monoclinic Hf2La2O7 (space group P21)
functional: r²SCAN
electron density of states mass: 5.9 m_e
effective density of conduction states at 300 K: 3.6e+20 per cm³
distance to the next conduction band: 0.00 eV
hole mass: 10 m_e
hole density of states mass: 9.4 m_e
effective density of valence states at 300 K: 7.2e+20 per cm³

rhombohedral UPaLi2O6 (space group R-3)
functional: r²SCAN
electron density of states mass: 5.3 m_e
effective density of conduction states at 300 K: 3.1e+20 per cm³
distance to the next conduction band of its spin: 0.01 eV
distance to the conduction bottom of the other spin: 0.10 eV
hole density of states mass: 31 m_e
effective density of valence states at 300 K: 4.4e+21 per cm³